Calculations on substitutional Cl at the O site in amorphous InGaZnO4 (O site originally coordinated by Ga (1.86 Å), Zn (1.97 Å) and In (2.21 Å), E_F at the CBM, referenced to ½Cl2 and ½O2) with HISS (remark: a learned potential made the glass; not checked against measurements; one site in one model; includes a lasting rearrangement of the glass) yield a formation energy (charge -1) of 3.77 eV.
Calculations on atomic C adsorbed on Al/Ni-terminated NiAl(110) precovered with 4.3 CO per nm² (surface cell area 0.94 nm²) with r2SCAN+rVV10//rev-vdW-DF2 (remark: the same calculation in rev-vdW-DF2 missed its lab check on clean surfaces) yield a formation energy (against CH4(g) and H2(g)) of 2.33 eV and a change in adsorption energy from the clean surface (positive if weaker) of 0.25 eV.